Calculated properties

With r²SCAN+rVV10, we obtain for Si(OEt)4 adsorbed on bare Al(111) (0.91 intact molecules per nm²) a shortest bond from adsorbate O to surface Al of 2.27 angstrom, a largest change in C-O bond length on adsorption of 0.048 angstrom and a largest change in Si-O bond length on adsorption of 0.034 angstrom.
With rev-vdW-DF2, we obtain for adsorbed OH on Al-terminated Ni2Al3(10-11) a shortest O–Al bond length between adsorbate and surface of 1.94 angstrom and an intra-adsorbate O–H bond length of 0.98 angstrom.
Calculations on CH3N(CH3)CHC(CH3)O adsorbed on Al/Cu-terminated η2-CuAl(001) (axes b < c < a) with rev-vdW-DF2 yield a shortest O–Al bond length between adsorbate and surface of 1.84 angstrom, a shortest C–Al bond length between adsorbate and surface of 2.45 angstrom, a shortest N–Al bond length between adsorbate and surface of 2.16 angstrom, a longest C–C bond in the adsorbed species of 1.50 angstrom, an intra-adsorbate C–O bond length of 1.31 angstrom and a maximum C-N bond length within the adsorbate of 1.49 angstrom.